First-principles data

scandium orthoaluminate (11-20) surface (#161), 5.1 Å thick layer by DFT (PBEsol) → calculated E_gap 3.58 eV